Calculated properties

When Na6Si2O7 in P2/c (biaxially strained by +2% in the (001) plane) is calculated with DD-r²SCANH, the theoretical band-gap energy is 7.41 eV.